r2SCAN with spin-orbit coupling in second variation gives Y4Co19Ir [Amm2] an orbital moment of the most magnetic atom in r2SCAN of 0.082 μB. r2SCAN with spin-orbit coupling in second variation predicts that Mn2TlAs2 [I4/mmm] has an orbital moment of the most magnetic atom in r2SCAN of 0.017 μB. r2SCAN with spin-orbit coupling in second variation gives TaFe3 [Cmcm] an orbital moment of the most magnetic atom in r2SCAN of 0.061 μB. r2SCAN with spin-orbit coupling in second variation predicts that Mn4Tl3As4 [I4/mmm] has an orbital moment of the most magnetic atom in r2SCAN of 0.018 μB. r2SCAN with spin-orbit coupling in second variation predicts that Th3Fe14Be [P-62m] has an orbital moment of the most magnetic atom in r2SCAN of 0.050 μB. r2SCAN with spin-orbit coupling in second variation predicts that FeCoIrPt [P4/mmm] has an orbital moment of the most magnetic atom in r2SCAN of 0.067 μB. r2SCAN with spin-orbit coupling in second variation gives FeIr [P4/nmm] an orbital moment of the most magnetic atom in r2SCAN of 0.057 μB. r2SCAN with spin-orbit coupling in second variation predicts that CuCoCr3Te6 [P312] has an orbital moment of the most magnetic atom in r2SCAN of 0.001 μB. r2SCAN with spin-orbit coupling in second variation predicts that ThHf2Fe9 [R-3m] has an orbital moment of the most magnetic atom in r2SCAN of -0.036 μB. r2SCAN with spin-orbit coupling in second variation predicts that YFeOs [Cmcm] has an orbital moment of the most magnetic atom in r2SCAN of 0.102 μB. r2SCAN with spin-orbit coupling in second variation predicts that TaMnAl [Cmcm] has an orbital moment of the most magnetic atom in r2SCAN of -0.001 μB. r2SCAN with spin-orbit coupling in second variation predicts that Fe3C [P6322] has an orbital moment of the most magnetic atom in r2SCAN of 0.058 μB. r2SCAN with spin-orbit coupling in second variation predicts that La3Mn2N6 [I4/mmm] has an orbital moment of the most magnetic atom in r2SCAN of -0.010 μB. r2SCAN with spin-orbit coupling in second variation predicts that Fe2Co [I4/mmm] has an orbital moment of the most magnetic atom in r2SCAN of 0.044 μB.